DFT results

- Sc6HfZrO2 in Cm, #8: r²SCAN bulk modulus 91 GPa
- LaScRu2O6 in R3, #146: MACE-MPA-0 (machine-learned potential) bulk modulus 149 GPa
- delafossite AgInO2: SevenNet-l3i5 (machine-learned potential) bulk modulus 111 GPa
- Cu2Fe2Co2Sn3Ge in Pmm2: PBEsol bulk modulus 139 GPa
- Y5Te in P4/mmm: PBEsol bulk modulus 48 GPa
- Cu2Sb-type MnAlGe in P4/nmm, #129: PET-OMat-S (machine-learned potential) bulk modulus 120 GPa
- NbMoAs3 in Cm, #8: PET-OMAD-S (machine-learned potential) bulk modulus 112 GPa
- Mg2PbSe2Te in Cmc21: PBEsol bulk modulus 37 GPa
- CdZnSn2Sb4 in Ama2, #40: MACE-MPA-0 (machine-learned potential) bulk modulus 39 GPa
- ScZr8 in P6/mmm: PET-MAD-S 1.6 (machine-learned potential) bulk modulus 84 GPa
- Rb2CdCl2Br2 in I4/mmm: LDA bulk modulus 25 GPa
- ordered GaSe0.75S0.25 in P-6m2, #187: PET-OMat-S+D3(BJ) (machine-learned potential) bulk modulus 32 GPa
- ZrCoC in P-62m, #189: PBEsol bulk modulus 251 GPa
- InSnO2 in C2/m: PBEsol bulk modulus 115 GPa
- ZrTiGe2O8 in I-4, #82: PBEsol bulk modulus 219 GPa
- ordered Sr2.5Ca0.5Zn2 in P4/mmm, #123: PET-OMAD-S (machine-learned potential) bulk modulus 23 GPa